Simulation summary

Q: What does ωB97M-V/SMD//B3LYP-D4 give for the breaking of the germanium-germanium bond in GeH2(GeH3)-GeH3 (a molecular model of germanium) by liquid water (pure water, 3 explicit water molecules added, direct reaction, no adduct formed) (remark: this method missed its lab check; no saddle was found, so a constrained structure stands in for it)?
A: The electronic energy of the first transition state relative to the separated reactants (Ge-O forms and Ge-Ge breaks) is 132.0 kJ/mol.

Q: What does optB88-vdW//rev-vdW-DF2 give for the reaction cyclo[C(CH2CH3)CH2CH2CHCH]* → EtCpH* + H* on Ir(211) (EtCpH: 1-ethylcyclopentadiene) (remark: the same calculation in rev-vdW-DF2 missed its lab check)?
A: The forward activation barrier from the adsorbed reactant is 0.27 eV.

Q: What does PBEsol ΔSCF on r2SCAN+rVV10 geometries give for a surface Si atom (bonded to 3 O, and to O of the adsorbate; 1.0 Å below the adsorbate-free surface's top heavy atom) beside reacted atomic O (turned into HO2 (with OH from the slab, on Si)) on SiO2(0001) (α-quartz, 9.7 geminal silanols/nm²) (adsorption density 0.70 nm⁻²) (remark: its lab check passed, but had no case like this; other products may be lower)?
A: The silicon 2p3/2 ionisation energy referred to the adsorbate-free surface's vacuum level after calibration against a single measured line is 108.39 eV and the XPS chemical shift of Si 2p3/2 from the substrate component is -0.05 eV.

Task: estimate the r2SCAN on r2SCAN+rVV10 geometries result for a surface Ru atom (bonded to 9 Ru, and to O of the adsorbate; 1.2 Å below the adsorbate-free surface's top heavy atom) beside intact adsorbed HCOOH on Ru(0001) with a quarter monolayer of atomic oxygen adsorbed at hcp hollows in a (2×2) arrangement (adsorption density 0.99 nm⁻²).
Answer: ground-state Bader charge of Ru 0.17 e and Ru Bader charge (core-hole state, incl. hole charge) -0.12 e

Task: estimate the HSE06 on r2SCAN geometries result for an O atom (bonded to 2 In, 1 Ga and 1 Zn; 2.80 Å from the defect) at interstitial H (charge +1; as a hydroxyl; nearest metals Zn at 2.5 Å, Ga at 2.5 Å, In at 2.6 Å, Zn at 2.6 Å and In at 2.9 Å) in InGaZnO4 in the amorphous phase (remark: such values missed their lab check; a learned potential made the glass; includes a lasting rearrangement of the glass).
Answer: ¹⁷O NMR quadrupolar coupling parameter C_Q 1.92 MHz

Task: estimate the r2SCAN+rVV10 result for an unsupported (100) nanosheet comprising 6 cationic layers of orthorhombic Pbcn-HfO2 ((a, b, c) = (4.9, 5.7, 5.2) Å for indexing, 2:1 F-for-O exchange on both faces, 1 O replaced per face per 30 Å² cell) (remark: not checked against measurements).
Answer: mean nearest-neighbor cation–anion distance in cation layer 1 from the surface (two-face average) 2.027 Å, mean nearest-neighbor cation–anion distance in cation layer 2 from the surface (two-face average) 2.080 Å and mean nearest-neighbor cation–anion distance in cation layer 3 from the surface (two-face average) 2.081 Å

Q: What does DFT (r2SCAN) give for Al on Ga's site at the threading mixed (a+c) dislocation in GaN (P63mc) (Burgers vector 1/3⟨11-23⟩, line along [0001], glide plane (1-100), lowest core structure found, one defect per 10.4 Å of line) (remark: this method missed its lab check in Si; may not be converged with the cell's size; the clean core glided as it trapped holes)?
A: The E_b to the dislocation (E_b > 0 attractive), E_F − E_VBM = 0.5 eV is 0.12 eV and the E_b to the dislocation (E_b > 0 attractive), E_F − E_VBM = 1.99 eV is 0.12 eV.

Q: What does r2SCAN+rVV10//rev-vdW-DF2 give for the step in which adsorbed (CH3)2NNH2 and adsorbed O react to give adsorbed CH3N(CH2)NH2 and adsorbed OH on Mo(110) (remark: not checked against measurements)?
A: The reaction energy at infinite separation of the adsorbed species is 0.28 eV.